Simulation summary

Mn6Pt2PdNi (P4mm); GGA-PBEsol (remark: doubtful); calculated energy gap: 0.00 eV
YCu2Si2 (I4/mmm); r²SCAN+SOC; calculated energy gap: 0.00 eV
Nb2NiGe2(0 0 1) surface (C2/m), 8.2 Å thick; r²SCAN; calculated energy gap: 0.00 eV
Ti3VO8(0 0 1) surface (Immm), 9.7 Å thick; HSE; calculated energy gap: 0.00 eV
ordered Ga0.75Al0.25P0.25Sb0.75, (11-20) slab, thickness ≈ 8 Å, indices referred to the ordered cell; HSE; calculated energy gap: 1.47 eV
ordered PbSe0.375Te0.625 (P2/m); GGA-PBEsol; calculated energy gap: 0.26 eV
La6AlSb2 (P-62m), (10-10) surface, 14.7 Å film; HSE; calculated energy gap: 0.00 eV
TiNbMo2N4 (P-6m2), (11-20) surface, 5.7 Å film; r²SCAN; calculated energy gap: 0.00 eV
TaNbIn (I4mm), (100) surface, 6.9 Å film; r²SCAN+rVV10+SOC; calculated energy gap: 0.00 eV
Au3Sn4(1 0 0) surface (C2/m), 11.3 Å thick; HSE; calculated energy gap: 0.00 eV
Na3AuO2(1 0 0) surface (P42/mnm), 9.7 Å thick; HSE; calculated energy gap: 2.57 eV
CdVO3 (P-1); HSE06+D3(BJ); calculated energy gap: 0.87 eV